DFT results

We ran HSE06 on Sn substituting for Ge in PdNiGe (space group P4/nmm) (1 in 8) and found that its DOS within ~0.4 eV of E_F is 0.151 states/eV per atom.